formula  symmetry  system  theory  remark  result
zinc telluride (ZnTe)  F$\bar{4}$3m  (111) coherent twin boundary, rotational twin, under 2% in-plane biaxial compression  LDA on r2SCAN geometries  not checked against measurements  planar fault energy 6.6 mJ/m²
aluminum antimonide (AlSb)  F$\bar{4}$3m  intrinsic SF on (111), free-electron density of 2×10²⁰ /cm³  PBEsol on r2SCAN geometries  not checked against measurements  planar fault energy 21.0 mJ/m²
aluminum nitride (AlN)  P6$_3$mc  IDB* inversion domain boundary on (10$\bar{1}$0), hole concentration 10×10²⁰ cm⁻³  HSE06 on r2SCAN geometries  not checked against measurements; the cell has little or no gap  planar fault energy 230 mJ/m²
the intrinsic stacking fault on (111) in a random zinc-blende Cd0.75Zn0.25Te alloy  -  without segregation  PBEsol on r2SCAN geometries  the same calculation in r2SCAN missed its lab check  planar fault energy 13.2 mJ/m²
titanium aluminide (TiAl)  P4/mmm  (111) coherent twin boundary, in-plane biaxial strain of +2% (positive = tensile)  r²SCAN  not checked against measurements; a lower, probably false magnetic state was set aside  planar fault energy 77.4 mJ/m²
carbon (C)  Fd$\bar{3}$m  extrinsic (extra-plane) stacking fault on (111)  LDA on r2SCAN geometries  not checked against measurements  planar fault energy 222 mJ/m²
silicon carbide (SiC)  F$\bar{4}$3m  antiphase boundary with (110) as its boundary plane, translated parallel to the fault from the ideal position, 10×10²⁰ conduction electrons per cm³  HSE06 on r2SCAN geometries  not checked against measurements; the cell has little or no gap  planar fault energy 2194 mJ/m²
the intrinsic stacking fault on (111) in a random fcc Al0.917Li0.083 alloy  -  without segregation  RPBE on r2SCAN geometries  the same calculation in r2SCAN missed its lab check  planar fault energy 120 mJ/m²
gallium nitride (GaN)  P6$_3$mc  IDB* inversion domain boundary on (10$\bar{1}$0), free-electron density of 10×10²⁰ /cm³  r²SCAN  not checked against measurements  planar fault energy 328 mJ/m²
indium arsenide (InAs)  P6$_3$mc  extrinsic (extra-plane) stacking fault on (0001)  HSE06 on r2SCAN geometries  not checked against measurements  planar fault energy -40.5 mJ/m²
(111) ISF in fcc Cu$_{0.5}$Pt$_{0.5}$ solid solution with random site occupancy  -  without solute segregation  r²SCAN  this method missed its lab check  planar fault energy 140 mJ/m²
scandium nitride (ScN)  Fm$\bar{3}$m  coherent (111) twin boundary with cations at the boundary plane  PBEsol on r2SCAN geometries  not checked against measurements  planar fault energy 875 mJ/m²
zinc selenide (ZnSe)  F$\bar{4}$3m  (111) coherent twin boundary, rotational twin, free-hole concentration 2×10²⁰ cm⁻³  HSE06 on r2SCAN geometries  not checked against measurements; the cell has little or no gap  planar fault energy 6.1 mJ/m²
beryllium telluride (BeTe)  F$\bar{4}$3m  antiphase boundary with (110) as its boundary plane  PBEsol on r2SCAN geometries  not checked against measurements  planar fault energy 1788 mJ/m²
BN  F-43m  intrinsic stacking fault on (111), under 3% tensile strain along the plane's normal, counting the work against that constant stress  PBEsol on r2SCAN geometries  not checked against measurements  planar fault energy 81.4 mJ/m²
gallium arsenide (GaAs)  F$\bar{4}$3m  intrinsic SF on (111), normal strain of −3% across the plane (negative = compressive), σ$_⊥$ held at the resulting value and its work included  PBEsol on r2SCAN geometries  not checked against measurements  planar fault energy 67.1 mJ/m²
silver (Ag)  Fm$\bar{3}$m  (111) coherent twin boundary, in-plane biaxial strain of +2% (positive = tensile)  PBEsol on r2SCAN geometries  not checked against measurements  planar fault energy 16.0 mJ/m²
cadmium selenide (CdSe)  F$\bar{4}$3m  three-layer (111) twin lamella, for the two interfaces together  r²SCAN  not checked against measurements  planar fault energy -1.2 mJ/m²; unrelaxed fault energy -1.1 mJ/m²
copper (Cu)  Fm$\bar{3}$m  intrinsic SF on (111), short supercell  PBEsol on r2SCAN geometries  the same calculation in r2SCAN missed its lab check on alloys  planar fault energy 46.1 mJ/m²
germanium (Ge)  Fd$\bar{3}$m  intrinsic SF on (111), hole concentration 10×10²⁰ cm⁻³  r²SCAN  not checked against measurements  planar fault energy 72.4 mJ/m²